First-principles data

Compound	Symmetry	Case	Functional	Nearest P–Ni separation [Å]	Nearest P–Al separation [Å]	d(P–V_Al) with the vacancy at the nearest ideal Al site [Å]	Jump length of P [Å]
AlNi	Pm3̄m	P hopping between interstitial positions, at the highest saddle for diffusion in three dimensions, P next to 6 Ni and 3 Al, host Al displaced off the lattice sites	r2SCAN	2.05	2.13	1.17	1.22